DFT results

Ba2AuCu (R3m) (+2.4% uniaxial strain along [1-100]) was studied in optB88-vdW, where its atomic volume equals 38.4 Å³/atom.
Within rigid-ion Morse (force field), SrCaO2 (I4_1/amd) is found to have an elastic stiffness c44 of 36.25 GPa, a Hill-averaged Poisson ratio of 0.268, a longitudinal sound velocity v_l (polycrystalline) of 6.100 km s⁻¹, a S-wave velocity of the polycrystalline material of 3.433 km s⁻¹ and a Debye characteristic temperature from elastic data of 458.1 K.